compound, symmetry, functional, formation energy [eV/atom]
Ni2RuW3O12, "Cmm2, orthorhombic", DFT-r2SCAN, -1.82
MnGa(AsF6)F6, "P1, triclinic", r2SCAN+U+rVV10, -2.44
LiSi2P3, Cmc21, DFT-r2SCAN, -0.38
Fe3Co4Ge, "P4/mmm, tetragonal", DFT-r2SCAN, -0.21
PbZn5BeIn8Se20, "I-4, tetragonal", r2SCAN+rVV10, -0.69
B2 ScCd, "Pm-3m, cubic", DFT-r2SCAN, -0.33
Bi3GaMo2O12, "P-4, tetragonal", DFT-r2SCAN, -1.81
Sc5Ge2S3, "Cmmm, orthorhombic", DFT-r2SCAN, -1.63
W3Ga, Pmna, DFT-r2SCAN, 0.16
NaHf2Te3, P-6m2, DFT-r2SCAN, -0.83
Ag6HgAl6O13, "R-3, rhombohedral", DFT-r2SCAN, -2.01
Tl2OsO5, "P21/c, monoclinic", DFT-r2SCAN, -0.98
HgMn6O13, P-1, r2SCAN+U, -1.64
Mg2PtO4, P4122, DFT-r2SCAN, -2.01
ScFe2Sn, "I4/mmm, tetragonal", DFT-r2SCAN, -0.04
RbSc10O3, "R3m, rhombohedral", DFT-r2SCAN, -1.27